Pb3O2(OH)2 (P-421c), gap: HSE06, wavelength: 589, thickness: 500 | an independent-particle absorption spectrum with spin-orbit coupling (r2SCAN, with HSE06's shift) | calculated height of the onset of absorption above the band gap with spin-orbit coupling: 0.18 eV | refractive index at 589 nm with spin-orbit coupling: 2.30 | birefringence at 589 nm with spin-orbit coupling: 0.047